DFT results

Compound, Space group, System, Method, Result
Ta3Ru2, R-3m, -, MACE-MPA-0 (machine-learned potential), E_f 0.16 eV per atom
NbPb2AlO6, Amm2, -, GGA-PBEsol, mean atomic volume 12.2 Å³ per atom
Sn2ZrS4Se2, C2/m, -1.5% biaxial strain in the (001) plane, optB88-vdW, strain energy E_s 4.455 meV per atom; average in-plane stress (tensile positive) -1.959 GPa
C8H18N2Te4, C2/m, at 0.5 GPa, HSE06+D3(BJ), wavenumber of the lowest-lying optical phonon at the Brillouin zone centre (negative if imaginary) -52.65 cm-1